DFT results

We ran DFT-HSE06 on MgScIrCu in F4̄3m, cubic and found that its density of states N(E) averaged over approximately E_F ± 0.2 eV is 0.425 states/eV per atom and its mean magnitude of the group velocity on the Fermi surface is 6.078 10⁵ m/s. When ordered MgAs₀.₅P₃.₅ in P1, triclinic ((001) in-plane biaxial strain of -1%) is calculated with PBEsol+D3(BJ), the computed band gap E_g is 0.30 eV. When VMoIrCu in Pmmm, orthorhombic is calculated with DFT-HSE06, the lowest Γ-point phonon frequency excluding acoustic modes (imaginary reported as negative) is 121.5 cm⁻¹. When BaEuIr₂Ge₆ in Amm2, orthorhombic is calculated with MACE-MPA-0 (machine-learned potential), the incompressibility is 81 GPa. When VPdGa₂ in P4/mmm, tetragonal is calculated with PET-OMat-S (machine-learned potential), the volume per atom is 14.6 Å^3/atom. We ran DFT-r2SCAN on MgZr₄Cu in P4/mmm, tetragonal and found that its c-axis resistivity–mean free path product is 48.44 10⁻¹⁶ Ω m². We ran PET-OMAD-S (machine-learned potential) on YLu₃B₄ in Cm, monoclinic and found that its isotropic shear modulus μ (Hill approximation) is 43.47 GPa, its Young's modulus (Voigt–Reuss–Hill average) is 111.7 GPa, its maximum zone-centre phonon frequency ω_max of the modelled cell is 937.2 cm⁻¹, its E_mix (ref. YB and LuB, both Cmcm) is 24.03 meV/atom, its Poisson's ratio (Hill) is 0.284 and its polycrystalline longitudinal sound velocity is 4.124 km s⁻¹. We ran DFT-r2SCAN on ordered Cu₃Al₀.₅Ga₀.₅ in P6̄m2, hexagonal and found that its density of states N(E) averaged over approximately E_F ± 0.2 eV is 0.296 states/eV per atom. When Pt₂Al in Fm3̄m, cubic is calculated with DFT-r2SCAN, the mass density is 14.37 g/cc, the average nearest-neighbor distance ⟨d_NN⟩ is 2.501 angstrom, the length of lattice vector a is 5.777 angstrom and the mean distance between the platinum site and the 4 closest atoms is 2.501 angstrom. When CuAlS2 in P3m1 is calculated with DFT-HSE06, the computed E_g (direct) is 2.796 eV. When CuAlS2 (chalcopyrite, I-42d) is measured, the band gap is 3.5 eV. When MnZnCl₂ in C2/m, monoclinic is calculated with HISS, the net spin moment is 0.00 μ_B/atom. When KAg₃ZrSe₄ in P4̄3m, cubic (+0.8% uniaxial deformation along [110]) is calculated with DFT-PBEsol, the E_strain is 0.012 meV/atom and the uniaxial stress (tension positive) is 0.017 GPa.